We ran LAK on r²SCAN geometries on a Zn atom (bonded to 3 O; to 4 O without the defect; 1.96 Å from the defect) at an O vacancy (charge 0; the missing O was bonded to 1 In and 3 Zn; nearest metals In at 1.5 Å, Zn at 2.0 Å, Zn at 2.1 Å, Zn at 2.2 Å and Ga at 3.9 Å) in amorphous InGaZnO4 (remark: such values missed their lab check; a learned potential made the glass) and found that its ⁶⁷Zn NMR quadrupolar coupling parameter C_Q is 18.2 MHz.